First-principles data

We ran revPBE on a (110) slab of CaF2-type nickel disilicide (film thickness 11.5 Å) (remark: doubtful: it includes the strain energy of another functional's geometry) and found that its surface energy is 1.04 J/m2.
We ran PET-MAD-S 1.6 (machine-learned potential) on a (010) slab of monoclinic ordered AlP0.75As0.25 (Cm, No. 8) (film thickness 5.9 Å) and found that its surface energy is 1.00 J/m2.
When a (11-20) slab of trigonal Ge3C (P3m1, No. 156) (film thickness 3.6 Å) is calculated with PET-OMat-S (machine-learned potential), the surface energy is 0.38 J/m2.
We ran SevenNet-l3i5 (machine-learned potential) on a (100) slab of tetragonal iridium oxide (P42/mnm, No. 136) (film thickness 9.1 Å) and found that its surface energy is 1.74 J/m2.
When a (100) slab of tetragonal ordered Ge0.5Si0.5O2 (P-421m, No. 113) (film thickness 6.5 Å) is calculated with PBEsol+D3 (remark: doubtful: it includes the strain energy of another functional's geometry), the surface energy is 1.45 J/m2.
We ran EAM (force field) on the (0001) surface of hcp Mg (P63/mmc) (15.5 Å film) and found that its surface energy is 0.36 J/m2. Measurements on Mg (P63/mmc) find a mean surface energy of 0.79 J/m².
When a (010) slab of monoclinic ordered Ga0.75Al0.25As (Cm, No. 8) (film thickness 6.1 Å) is calculated with PBE+D3(BJ) (remark: doubtful: it includes the strain energy of another functional's geometry), the surface energy is 0.79 J/m2.
When a (010) slab of orthorhombic Hg3Se2Te (Imm2, No. 44) (film thickness 13.6 Å) is calculated with Stillinger-Weber (force field), the surface energy is 0.51 J/m2.
When a (110) slab of zinc-blende indium nitride (film thickness 7.1 Å) is calculated with PET-OMAD-S (machine-learned potential), the surface energy is 1.44 J/m2.
We ran r²SCAN on a (11-20) slab of trigonal MgHg2STe2 (P3m1, No. 156) (film thickness 8.9 Å) and found that its surface energy is 0.18 J/m2.
We ran PBE+D3(BJ) on a (001) slab of monoclinic bismuth disulfide (C2/m, No. 12) (film thickness 13.2 Å) (remark: doubtful: it includes the strain energy of another functional's geometry) and found that its surface energy is 0.39 J/m2.
When the (11-20) surface of Sn2SeTe (R-3m) (4.3 Å film) is calculated with GGA-PBEsol, the surface energy is 0.26 J/m2.
We ran GGA-PBE on a (11-20) slab of hexagonal molybdenum phosphide (P-6m2, No. 187) (film thickness 9.7 Å) and found that its surface energy is 2.38 J/m2.
When a (010) slab of orthorhombic Ga2AlPAs2 (Imm2, No. 44) (film thickness 5.9 Å) is calculated with PBEsol+D3, the surface energy is 0.90 J/m2.
When the (100) surface of IrCoSi2 (P21) (9.1 Å film) is calculated with PET-OMat-S (machine-learned potential), the surface energy is 1.97 J/m2.
When a (11-20) slab of trigonal ordered In0.5Al0.5As0.5Sb0.5 (P3m1, No. 156) (film thickness 8.7 Å) is calculated with LDA (remark: doubtful: it includes the strain energy of another functional's geometry), the surface energy is 0.59 J/m2.
When the (010) surface of Ga3PAsSb (Cm) (6.2 Å film) is calculated with r2SCAN+D3(BJ) (remark: doubtful: it includes the strain energy of another functional's geometry), the surface energy is 0.84 J/m2.
When a (110) slab of γ-copper(I) iodide (film thickness 10.6 Å) is calculated with SevenNet-l3i5 (machine-learned potential), the surface energy is 0.10 J/m2.
When the (110) surface of NaLiSiH6 (F-43m) (10.0 Å film) is calculated with GGA-PBE, the surface energy is 0.33 J/m2.
We ran LDA on the (110) surface of Ni (Fm-3m) (11.0 Å film) (remark: doubtful: it includes the strain energy of another functional's geometry) and found that its surface energy is 3.41 J/m2. In the lab, Ni (Fm-3m) shows a mean surface energy of 1.86 J/m² (in ultra high vacuum or helium).
We ran LDA on a (010) slab of monoclinic GST (Cm, No. 8) (film thickness 9.2 Å) (remark: doubtful: it includes the strain energy of another functional's geometry) and found that its surface energy is 0.30 J/m2.
We ran r²SCAN on a (001) slab of monoclinic gallium oxide (film thickness 11.3 Å) and found that its surface energy is 1.32 J/m2.
When the (001) surface of TaNb2C3 (I4/mmm) (20.0 Å film) is calculated with PET-OMat-S (machine-learned potential), the surface energy is 1.22 J/m2.
We ran revPBE on a (001) slab of bcc indium (film thickness 9.5 Å) (remark: doubtful: it includes the strain energy of another functional's geometry) and found that its surface energy is 0.29 J/m2. Experimentally, In (I4/mmm) has a mean surface energy of 0.63 J/m² (generally measured just below melting point).